DFT results

Calculations on monoclinic (P21/c) HfO2 with La on 3.12% of the cation sites, Al on 3.12% of the cation sites and compensating vacancies on 1.56% of the O sites (stress-free, one quasi-random Hf30LaAlO63 cell) with r²SCAN+rVV10 yield a density of 9.861 g/cm³ and an effective polar phonon frequency of 334 cm-1.

With GGA-PBEsol, we obtain for randomly placed N atoms on C sites in TaC (Fm-3m) (2.9 per 100 lattice sites, or 6% of the C sites) a density of 14.7 g/cm³ and a volume change from the perfect crystal with as many sites (uncertain by 0.5 points or more) of -0.2 %.

With r²SCAN+rVV10, we obtain for monoclinic P21/c Hf0.5Zr0.5O2 with 3.12% cation-site Ca doping and 1.56% of O sites vacant for charge compensation (clamped to the polar phase's (001) plane at 0% biaxial strain, in its own lowest orientation, one quasi-random Zr16Hf15CaO63 cell) a density of 7.781 g/cm³ and an effective polar phonon frequency of 347 cm-1.

With rev-vdW-DF2, we obtain for solid Al2(tmeda)(Me)6 (molecular crystal, space group P21/c, 2 formula units per primitive cell) a density of 0.999 g/cm³, a lattice constant along the unique axis of 7.323 Å and a lowest optical phonon wavenumber at Γ of 29 cm-1.

With GGA-PBEsol, we obtain for Ni lattice sites left vacant at random in NiSi (Pnma) (3.1 per 100 lattice sites, or 6% of the Ni sites) a density of 5.92 g/cm³ and a volume change from the perfect crystal with as many sites (uncertain by 0.5 points or more) of -1.5 %.

Calculations on P42/nmc tetragonal HfO2, Nd on 6.25% of cation sites, compensating O vacancies on 1.56% of O sites (clamped to the polar phase's (111) plane at -2% biaxial strain, in its own lowest orientation, one quasi-random Hf30Nd2O63 cell) with r²SCAN+rVV10 (remark: the tetragonal cell is distorted, and is tetragonal only on average) yield a density of 10.391 g/cm³ and an effective polar phonon frequency of 218 cm-1.

Calculations on monoclinic (P21/c) ZrO2 with Sr on 6.25% of the cation sites and compensating vacancies on 3.12% of the O sites (clamped to the polar phase's (111) plane at +2% biaxial strain, in its own lowest orientation, one quasi-random Zr30Sr2O62 cell) with r²SCAN+rVV10 yield a density of 5.855 g/cm³ and an effective polar phonon frequency of 329 cm-1.

Calculations on solid Al2(OSiMe3)2H4 (molecular crystal, space group C2/c, 2 formula units per primitive cell) with rev-vdW-DF2 yield a density of 1.113 g/cm³ and a lattice constant along the unique axis of 7.618 Å.

Calculations on vacancy-compensated Mg-doped Pca2₁ Hf0.5Zr0.5O2, Mg on 6.25% of cation sites and vacancies on 3.12% of O sites ((111) film at 0% biaxial strain, one quasi-random Hf15Zr15Mg2O62 cell) with r²SCAN+rVV10 yield a density of 7.893 g/cm³ and an effective polar phonon frequency of 300 cm-1.

Calculations on Ir lattice sites left vacant at random in IrAl (Pm-3m) (2.8 per 100 lattice sites, or 6% of the Ir sites) with GGA-PBEsol yield a density of 13.1 g/cm³ and a volume change from the perfect crystal with as many sites (uncertain by 0.5 points or more) of -1.0 %.

With r²SCAN+rVV10, we obtain for wurtzite AlN doped with 33.3% Lu on the cation sites ((0001) film at 0% biaxial strain, one quasi-random Al32Lu16N48 cell) a density of 6.181 g/cm³, an effective polar phonon frequency (perpendicular to c) of 582 cm-1 and an effective polar phonon frequency (along c) of 484 cm-1.

Calculations on solid Ga(C12H22N3)(Me)2 (C12H22N3 has SMILES CN(C)Cc1ccc(CNC(C)(C)C)[n-]1) (molecular crystal, space group P21/c, 4 formula units per primitive cell, hypothetical packing copied from the Al analogue) with rev-vdW-DF2 yield a density of 1.288 g/cm³ and a lattice constant along the unique axis of 11.182 Å.